Calculated properties

Within r2SCAN+U+rVV10, rhombohedral Bi₂Te₃ [R3̄m] is found to have a crystal density of 7.59 g cm⁻³ and an E_hull (compound itself excluded from the hull) of -64 meV atom⁻¹. Measurements on it find a density of 7.859 g/cm³ (hexagonal, 298 K). Within DFT-r2SCAN, AlFeNb [Cmcm] is found to have a crystal density of 6.70 g cm⁻³, an E_hull (compound itself excluded from the hull) of 6 meV atom⁻¹, an E_coh per atom of 5.19 eV/atom and a N(EF) of 0.89 per eV per atom. V10Ge3Si3 [Fmm2] was studied in DFT-r2SCAN, where its crystal density equals 6.35 g cm⁻³, its E_coh per atom equals 5.06 eV/atom and its N(EF) equals 0.48 per eV per atom. Au₂Mn [I4/mmm] was studied in DFT-r2SCAN, where its crystal density equals 14.84 g cm⁻³, its E_hull (compound itself excluded from the hull) equals -13 meV atom⁻¹, its E_coh per atom equals 3.66 eV/atom and its N(EF) equals 0.32 per eV per atom. As measured, it has a density of 15.33 g/cm³ (body-centred tetragonal, powder, Debye-Scherrer X-ray diffraction). Within DFT-r2SCAN, ScOsGe [P-62m] is found to have a crystal density of 10.61 g cm⁻³, an E_hull (compound itself excluded from the hull) of -60 meV atom⁻¹, an E_coh per atom of 6.04 eV/atom and a N(EF) of 0.25 per eV per atom. WIr2Zn [P4/mmm] was studied in DFT-r2SCAN, where its crystal density equals 18.42 g cm⁻³, its E_hull (compound itself excluded from the hull) equals -6 meV atom⁻¹, its E_coh per atom equals 6.26 eV/atom and its N(EF) equals 0.42 per eV per atom. Within r2SCAN+rVV10, ZrHfCN [R3m] is found to have a crystal density of 10.03 g cm⁻³, an E_hull (compound itself excluded from the hull) of 8 meV atom⁻¹, an E_coh per atom of 7.90 eV/atom and a N(EF) of 0.23 per eV per atom. Within DFT-r2SCAN, NbCuO₃ [C2] is found to have a crystal density of 4.85 g cm⁻³, an E_hull (compound itself excluded from the hull) of 48 meV atom⁻¹ and an E_coh per atom of 5.90 eV/atom. ZrCuSi2 [P4/nmm] was studied in DFT-r2SCAN, where its crystal density equals 5.66 g cm⁻³, its E_hull (compound itself excluded from the hull) equals 23 meV atom⁻¹, its E_coh per atom equals 5.27 eV/atom and its N(EF) equals 0.36 per eV per atom. antiperovskite ZnMn₃N [Pm3̄m] was studied in DFT-r2SCAN, where its crystal density equals 6.57 g cm⁻³, its E_hull (compound itself excluded from the hull) equals 13 meV atom⁻¹ and its N(EF) equals 0.34 per eV per atom. V₂TeSe₃ [Pm] was studied in r2SCAN+rVV10, where its crystal density equals 5.89 g cm⁻³, its E_hull (compound itself excluded from the hull) equals 76 meV atom⁻¹, its E_coh per atom equals 4.16 eV/atom and its N(EF) equals 0.41 per eV per atom. SnCaO₃ [Pnma] was studied in DFT-r2SCAN, where its crystal density equals 5.55 g cm⁻³, its E_hull (compound itself excluded from the hull) equals -24 meV atom⁻¹ and its E_coh per atom equals 5.27 eV/atom. Measurements on it find a density of 5.572 g/cm³ (perovskite type, X-ray cell volume). Within DFT-r2SCAN, GaZnAg [F4̄3m] is found to have a crystal density of 7.26 g cm⁻³, an E_hull (compound itself excluded from the hull) of 139 meV atom⁻¹, an E_coh per atom of 2.29 eV/atom and a N(EF) of 0.33 per eV per atom. MgCu₂SiSe₃S [Pmn2₁] was studied in DFT-r2SCAN, where its crystal density equals 4.41 g cm⁻³, its E_hull (compound itself excluded from the hull) equals 14 meV atom⁻¹ and its E_coh per atom equals 3.78 eV/atom. Fe₇Mn₂ [P3̄m1] was studied in DFT-r2SCAN, where its crystal density equals 7.39 g cm⁻³, its E_hull (compound itself excluded from the hull) equals 104 meV atom⁻¹, its E_coh per atom equals 4.24 eV/atom and its N(EF) equals 0.77 per eV per atom. Sr3Ni4Zn4 [I-43m] was studied in DFT-r2SCAN, where its crystal density equals 5.92 g cm⁻³, its E_hull (compound itself excluded from the hull) equals 5 meV atom⁻¹, its E_coh per atom equals 2.92 eV/atom and its N(EF) equals 0.79 per eV per atom. Bi₂Ni₂CoS₂ [C2/m] was studied in DFT-r2SCAN, where its crystal density equals 8.54 g cm⁻³, its E_hull (compound itself excluded from the hull) equals 49 meV atom⁻¹, its E_coh per atom equals 3.76 eV/atom and its N(EF) equals 0.29 per eV per atom. In₇Ba₂Ge [P4̄m2] was studied in DFT-r2SCAN, where its crystal density equals 6.45 g cm⁻³, its E_hull (compound itself excluded from the hull) equals 23 meV atom⁻¹, its E_coh per atom equals 2.95 eV/atom and its N(EF) equals 0.26 per eV per atom. Ti3Mo3B4 [Amm2] was studied in DFT-r2SCAN, where its crystal density equals 6.98 g cm⁻³, its E_hull (compound itself excluded from the hull) equals 17 meV atom⁻¹, its E_coh per atom equals 6.28 eV/atom and its N(EF) equals 0.35 per eV per atom. Within DFT-r2SCAN, Pd₅BaAs₂ [I4/mmm] is found to have a crystal density of 9.09 g cm⁻³, an E_hull (compound itself excluded from the hull) of 311 meV atom⁻¹, an E_coh per atom of 3.87 eV/atom and a N(EF) of 0.53 per eV per atom. V₄PbO₉ [P4/n] was studied in r2SCAN+U, where its crystal density equals 5.00 g cm⁻³ and its E_hull (compound itself excluded from the hull) equals 26 meV atom⁻¹. wurtzite MgSe [P63mc] was studied in r2SCAN+rVV10, where its crystal density equals 3.29 g cm⁻³, its E_hull (compound itself excluded from the hull) equals 19 meV atom⁻¹ and its E_coh per atom equals 3.71 eV/atom. Measurements on MgSe (phase not stated) find a density of 4.268 g/cm³ and a cohesive energy of 662 kJ/mol (heats of formation). Within r2SCAN+rVV10, Cu₂Y₇Te₂ [Imm2] is found to have a crystal density of 5.63 g cm⁻³, an E_hull (compound itself excluded from the hull) of -7 meV atom⁻¹, an E_coh per atom of 4.65 eV/atom and a N(EF) of 0.63 per eV per atom. Within DFT-r2SCAN, RbIr2Sb2 [I4/mmm] is found to have a crystal density of 8.92 g cm⁻³, an E_hull (compound itself excluded from the hull) of -7 meV atom⁻¹, an E_coh per atom of 4.39 eV/atom and a N(EF) of 0.30 per eV per atom. CuCsTeS₃ [P2₁3] was studied in r2SCAN+rVV10, where its crystal density equals 3.73 g cm⁻³, its E_hull (compound itself excluded from the hull) equals 7 meV atom⁻¹ and its E_coh per atom equals 3.33 eV/atom. Within DFT-r2SCAN, Sc3CuO [Cmcm] is found to have a crystal density of 4.44 g cm⁻³, an E_hull (compound itself excluded from the hull) of 60 meV atom⁻¹, an E_coh per atom of 5.18 eV/atom and a N(EF) of 0.93 per eV per atom. Within DFT-r2SCAN, ScPt2B [P6222] is found to have a crystal density of 12.29 g cm⁻³, an E_coh per atom of 6.40 eV/atom and a N(EF) of 0.161 per eV per atom. Within r2SCAN+rVV10, MgLaSi [I4/mmm] is found to have a crystal density of 4.29 g cm⁻³, an E_hull (compound itself excluded from the hull) of 27 meV atom⁻¹, an E_coh per atom of 4.20 eV/atom and a N(EF) of 0.42 per eV per atom. IrNiLa [Imma] was studied in DFT-r2SCAN, where its crystal density equals 12.26 g cm⁻³, its E_hull (compound itself excluded from the hull) equals 5 meV atom⁻¹, its E_coh per atom equals 5.80 eV/atom and its N(EF) equals 0.67 per eV per atom. AgCuHgSiSe4 [I-4] was studied in DFT-r2SCAN, where its crystal density equals 6.18 g cm⁻³, its E_hull (compound itself excluded from the hull) equals 8 meV atom⁻¹ and its E_coh per atom equals 3.08 eV/atom. Within DFT-r2SCAN, Ga₂GeSe [I4̄2d] is found to have a crystal density of 5.08 g cm⁻³, an E_hull (compound itself excluded from the hull) of -8 meV atom⁻¹ and an E_coh per atom of 3.37 eV/atom. In5SnSb3Te [P1] was studied in DFT-r2SCAN, where its crystal density equals 5.50 g cm⁻³, its E_hull (compound itself excluded from the hull) equals 4 meV atom⁻¹ and its E_coh per atom equals 2.75 eV/atom.